First-principles data

We ran r2SCAN+rVV10 on t-phase Hf₀.₅Zr₀.₅O₂ (space group P42/nmc) with 12.5 cation% Sc and 12.5 cation% Nb (relaxed lattice parameters and positions (zero stress), one Hf₁₂Zr₁₂Sc₄Nb₄O₆₄ SQS, no configurational averaging) and found that its CN_eff(Nb) is 4.8, its mean bond length of niobium atoms is 1.950 Å, its CN_eff(O) is 3.1 and its mean bond length of oxygen atoms is 2.115 Å. We ran r2SCAN+rVV10 on ZrO₂, antipolar o-phase (Pbca), Nb on 12.5% and compensating vacancies on 3.12% of cation sites (relaxed lattice parameters and positions (zero stress), one Zr₂₇Nb₄O₆₄ SQS, no configurational averaging) and found that its CN_eff(Nb) is 6.2, its mean bond length of niobium atoms is 2.034 Å, its CN_eff(Zr) is 6.8, its mean bond length of zirconium atoms is 2.145 Å, its CN_eff(O) is 3.3 and its mean bond length of oxygen atoms is 2.125 Å.